Computed values

NbVBr6 [P-31m], on the lattice of NbVI6; LAK; magnetization M: 0.25 μB/atom
MnFe₅Co₂ [Pmmm], in the MnFe₅Pd₂ lattice; r2SCAN; magnetization M: 2.65 μB/atom
K2NiF4-type La₂NiO₄, uniaxially strained by +1.5% along [001]; HSE06 (remark: not the ground state); magnetization M: 0.29 μB/atom
Y₂Ir₂Co [Immm], at 15 GPa; PBEsol+SOC; magnetization M: 0.17 μB/atom
Ti₄CoAg₃ [P4/mmm]; r2SCAN+SOC; magnetization M: 0.52 μB/atom
Co₂O₃ [Cmcm]; LDA (remark: not the ground state); magnetization M: 0.62 μB/atom
Cd₂MnPN₄ [Fmm2]; r2SCAN; magnetization M: 0.00 μB/atom
Ti₄Nb₄Ta₄CoCu₃ [P-43m]; r2SCAN; magnetization M: 0.06 μB/atom